- adatom of fluorine on the (111)-oriented platinum surface, 2.1 F atoms/nm², most stable site: rev-vdW-DF2 height of F above the clean surface's top atoms 2.03 Å, distance from F to the nearest Pt 1.98 Å, Bader charge of F -0.52 e
- gaseous RhS2⁻, singlet, anion of: rhodium disulfide: ωB97X-D3(BJ) (remark: a ground state's spin is unsure; lacks the spin-orbit correction) zero-point energy 0.068 eV
- hydrogen-terminated Ge(001)-2×1 surface, reaction SiH2Cl2(g) + H* → SiHCl2* + H2(g) (exchange with a surface group; the two bonds swap partners) at a surface Ge atom, 2.56 nm² cell: RPBE//r²SCAN+rVV10 (remark: not checked against measurements) adsorption energy before reaction (negative if bound) 0.24 eV, reaction energy (from the separated reactants to the separated products) 0.05 eV, reaction energy (from the separated reactants to the adsorbed products, before desorption) 0.16 eV, desorption energy of the gaseous product -0.11 eV
- O_As defect near the interface between Al2O3 and As-terminated In0.5Ga0.5As(001), 4.4 Å into the In0.5Ga0.5As from interface 1, the upper As-terminated (001) face of In0.5Ga0.5As against Al2O3: r2SCAN meta-GGA (remark: one site in one model; one charge is only metastable; the same calculation in HSE06 missed its lab check) transition level above valence band of In0.5Ga0.5As (+1/0) 0.42 eV
- NbN (P-6m2), neutral Nb vacancy: r2SCAN meta-GGA (remark: not checked against measurements) formation energy (against bulk Nb) 3.69 eV
- amorphous SiO2 with 4.1×10¹⁴ OH/cm², reaction O-H* + SiH3(NiPr2) → O-SiH3* + HNiPr2 (first ligand exchange), 1.45 nm² cell: ωB97M-V//r²SCAN+rVV10 (remark: not checked against measurements; one patch of a glass that a learned potential made; the reference surface relaxed to a lower form) adsorption energy before reaction (negative if bound) -1.09 eV, reaction energy (from the separated reactants to the separated products) -0.69 eV, reaction energy (from the separated reactants to the separated products, at the best site found) -0.79 eV, reaction energy (from the separated reactants to the adsorbed products, before desorption) -1.28 eV, desorption energy of the gaseous product 0.59 eV
- amorphous Al2O3 between Mo(110) electrodes with 6.2 more O per nm², O atom (bonded to 3 Al at 1.72 to 1.82 Å; 2.4 Å from the defect's centre; 3.5 Å into the amorphous Al2O3 from the electrode's outer plane) at an O vacancy (3.9 Å into the amorphous Al2O3 from the electrode's outer plane) in a stack: PBEsol ΔSCF on r²SCAN geometries (remark: atoms' shifts narrowly missed their lab check; one small model of the interface; the stack has a lower, rebuilt form; includes a wider rearrangement of the stack) core-level O 1s binding-energy shift (relative to the same atom without the defect) 0.87 eV, initial-state part of the O 1s shift (relative to the same atom without the defect) 0.88 eV, final-state (screening) part of the O 1s shift (relative to the same atom without the defect) -0.01 eV
- elementary step CH3C(CH2)CH3* + * → CH3C(CH2)CH2* + H* on Cu(111): RPBE//rev-vdW-DF2 energy of the transition state relative to the gas-phase reactant 1.69 eV
- phosphosilicate glass (PSG) with P:Si = 1:8 (Si32P4O74 model), one Cl2 molecule, at one cell's bottleneck, centred 2.1 Å from the nearest atom of the undisturbed glass, closest contact Cl to O 2.73 Å: rev-vdW-DF2 on r²SCAN+rVV10 geometries (remark: not checked against measurements; the glass is a bond-switching model; what the saddle joins is unconfirmed; the top is approximate, as no saddle converged) barrier to permeation (highest point of the easiest path through the glass, relative to the free gas) 1.27 eV, barrier to diffusion (highest point of the easiest path through the glass, relative to the lowest site) 1.69 eV
- planar fault in RuAl (CsCl prototype, starting configuration 1/2[1 -1 1](1 1 0) APB, resulting shift ≈ [0.63 -0.63 0.5]): r2SCAN meta-GGA (remark: it slid to another displacement vector as it relaxed) excess volume per area 0.17 Å, shortest Al-Al distance 2.88 Å, shortest Al-Ru distance 2.53 Å, shortest Ru-Ru distance 2.63 Å
- hydroxyl-terminated α-Al2O3(0001) at a bridging OH coverage of 15.3 nm⁻², C atom (in C13H17HfO; bonded to 3 H and O) of the adsorbed product of the step O-H* + Hf(MeCp)2Me(OMe) → O-Hf(MeCp)2(OMe)* + CH4, coverage 0.73 per nm²: PBEsol ΔSCF on r²SCAN+rVV10 geometries (remark: its lab check passed, but had no case like this; the product may have lower forms) core-level C 1s binding energy (from the vacuum level of the adsorbate-free surface, calibrated to one measured line) 290.46 eV
- aqueous-phase F⁻ attack that cleaves the Si–N bond of the SiN_x model cluster Si(NHSiH3)(OH)2-NHSiH3, 3 further explicit waters, etchant at 1 mol/L, associative path: ωB97M-V/SMD//B3LYP-D4 (remark: this method missed its lab check; the change with temperature is unreliable; ωB97M-V's Si-N barriers are far below those from measured etch rates) Gibbs energy barrier at 80 °C (largest rise from the reactants or any minimum reached first) 77.9 kJ/mol, log10 of the Eyring rate per bond in s⁻¹ (80 °C, 1 mol/L of etchant) 1.3
- bimolecular gas-phase addition step CH4 + OsO4 → OsO2(CH3O)(OH): CCSD(T)//ωB97X-D3(BJ) (remark: not checked against measurements) reaction enthalpy at 298 K -11.5 kJ/mol
- amorphous InGaZnO4, Ga atom (bonded to 5 O; 3.47 Å from the defect) at an O vacancy (charge +2; the missing O was bonded to 1 In, 2 Ga and 1 Zn; nearest metals Ga at 2.2 Å, Ga at 2.2 Å, In at 2.3 Å, Zn at 2.7 Å and In at 3.3 Å): r2SCAN meta-GGA (remark: such values missed their lab check; a learned potential made the glass; the sign means little, as η is near 1) quadrupole coupling C_Q of ⁷¹Ga 9.2 MHz, field-gradient asymmetry η 0.99
- Si segregated at the Σ9 (221)[1-10] symmetric tilt grain boundary in fcc Ir, substituting for Ir 2.4 Å from the boundary plane, one solute atom per 0.89 nm²: r2SCAN meta-GGA (remark: this method missed its lab check) segregation energy from a substitutional site in bulk Ir (negative if bound) -0.04 eV
- layered hexagonal (held flat) Al0.83Sc0.17N with compensating vacancies on 4.17% of the cation sites and compensating vacancies on 4.17% of the N sites, stress-free, one quasi-random Al38Sc8N46 cell: r²SCAN+rVV10 lattice constant a 3.364 Å, lattice constant c 4.222 Å
- Sn-doped polar orthorhombic HfO2 (Pca2₁) with Sn on 3.12% of cation sites, stress-free, one quasi-random Hf31SnO64 cell, single domain, axis 1 the long one and 3 along the polarization as counted from fluorite: r²SCAN+rVV10 (remark: not checked against measurements) piezoelectric constant d33 -2.3 pm/V, piezoelectric constant d31 -3.1 pm/V, piezoelectric constant d32 -1.7 pm/V, piezoelectric constant d15 -2.8 pm/V, piezoelectric constant d24 6.0 pm/V, piezoelectric constant d33,f of a clamped film (along c) -3.69 pm/V
- isolated neutral Si–Sn diatomic system, lowest electronic state found, relative to the separate atoms: scalar-relativistic LDA (remark: not checked against measurements; the basis may hold a barely bound electron too tightly) interaction energy (0.45 Å apart) 1762.1 eV
- the gas-phase reaction Sc(OMe)3 + NH3 → Sc(NH2)(OMe)2 + MeOH: ωB97M(2)//PBE0-D3(BJ) (remark: not checked against measurements) reaction enthalpy at 298 K 75.4 kJ/mol
- the gas-phase dissociation GeH2(C2H4) → GeH2 + C2H4: CCSD(T)//ωB97X-D3(BJ) (remark: not checked against measurements) bond dissociation energy at 0 K 0.70 eV
- diamond cubic silicon (Fd-3m), interstitial N atom (N_{i}), net spin 0 μB at charge +1 and 1 μB at charge 0: r2SCAN meta-GGA (remark: this method missed its lab check) transition level above valence band (+1/0) 0.23 eV, transition level below conduction band (+1/0) 0.54 eV; vs experimental value: Si (Fd-3m): defect level below the conduction band 0.142 eV (for N, donor, ion implanted at 625 C, possibly interstitial N)
- F-for-O substitution in amorphous In-Zn oxide with 1 In to every 1 Zn, at an O site originally bonded to Zn at 1.86 Å, Zn at 1.88 Å, In at 2.07 Å, Fermi level at the conduction band minimum, against ½F2 and ½O2: HSE06 hybrid DFT (remark: a learned potential made the glass; not checked against measurements; one site in one model) formation energy (charge +1) -0.92 eV, formation energy (charge -1) 0.34 eV
- LaSi2 (lanthanum disilicide) (I41/amd), La vacancy (VLa): RPBE + transition-state theory with r²SCAN vibrations (remark: the same calculation in r2SCAN missed its lab check on diffusion in compounds; a lower path may exist) log10 of the defect's own diffusion coefficient in cm²/s at 300 °C (in the basal plane) -26.8
- amorphous Al2O3 sandwiched between TaN(001) electrodes with 4.8 additional O atoms/nm², O atom (bonded to 2 Al at 1.74 to 1.79 Å and 1 Ta at 2.09 Å; 1.9 Å into the amorphous Al2O3 from the electrode's outer plane) in a stack: LAK ΔSCF on r²SCAN geometries (remark: atoms' shifts narrowly missed their lab check; one small model of the interface; the stack has a lower, rebuilt form; the oxide's binding energies are probably too high) core-level O 1s binding energy (from the Fermi level, calibrated to one measured line) 531.72 eV
- pristine Ru(0001), tricarbonyl(2,3-dimethylbutadiene)ruthenium adsorbed on a full inhibitor layer of pyridine (bound by pyridine → pyridine*; 2.5 per nm²), less one molecule per cell,, 1.57 nm² cell, gas at 10 Pa: transition-state theory on rev-vdW-DF2//r²SCAN+rVV10 (remark: not checked against measurements; with estimated vibrations) log10 of the equilibrium fractional coverage by the intact molecule, ignoring reactions (250 °C) 0.0
- HfO2 (polar orthorhombic Pca2₁) doped with Nd on 18.8% of the cation sublattice and charge-balanced by vacancies on 4.69% of O sites, stress-free, one quasi-random Hf26Nd6O61 cell: HSE06 on r²SCAN+rVV10 geometries (remark: not checked against measurements; the polar phase is strongly distorted; 4f levels left out) calculated band gap (counting any defect levels) 5.16 eV
- gaseous Mg(iPr-amd)2, name: bis(N,N'-diisopropylacetamidinato)magnesium: binary-encounter-Bethe (BEB) theory on Hartree-Fock orbitals with an ωB97M-V threshold (remark: not checked against measurements) peak total electron-impact ionization cross section 50.9 Å², electron energy at the peak of the ionization cross section 76 eV
- elementary step SiCl3F* → SiCl2F* + Cl* on the Ni-terminated (100) surface of δ-Ni2Si (axes b < a < c): harmonic transition-state theory on r²SCAN+rVV10//rev-vdW-DF2 (remark: the same calculation in rev-vdW-DF2 missed its lab check on barriers) log10 of the forward rate constant in s⁻¹ (200 °C) 8.5, log10 of the forward rate constant in s⁻¹ (300 °C) 9.2, log10 of the forward rate constant in s⁻¹ (400 °C) 9.7, log10 of the backward rate constant in s⁻¹ (300 °C, per site at unit coverages) 0.1, log10 of the reaction probability per collision from the gas (300 °C) 0.0
- isolated neutral O–Cr diatomic system, lowest electronic state found, head-on collision, by centre-of-mass energy: scalar-relativistic Hartree-Fock (remark: not checked against measurements) distance of closest approach (at 3000 eV) 0.2286 Å
- pristine W(110), reaction MoF6 → MoF5* + F* at a full inhibitor layer of acetylacetone (enol) (bound by Hacac → C5H7O2* + ½ H2; 2.7 per nm²), 1.48 nm² cell, gas at 10 Pa: transition-state theory on optB88-vdW//r²SCAN+rVV10 (remark: not checked against measurements; each molecule is taken to wait as the bound ion; from a constrained structure, not a true saddle; the inhibitors move aside, over an unknown barrier; the rate leaves out the wait in a deeper state, so may be far too fast; the top may be a constrained point on the way into the layer; with estimated vibrations) log10 of the reverse rate constant in s⁻¹ (400 °C) 2.9
- FeSi-type rhenium monosilicide, r2SCAN structure: r²SCAN + SOC mean Fermi velocity 3.12 ×10⁵ m/s
- zinc-blende gallium phosphide, interstitial As atom (As_{i}), in the lowest form on its migration path: GGA-PBEsol (remark: a rival form or path lies close; not checked against measurements) relaxation volume (charge -1, Fermi level at the valence band top) 25.0 Å³, relaxation volume (charge -1, Fermi level at the conduction band bottom) 28.4 Å³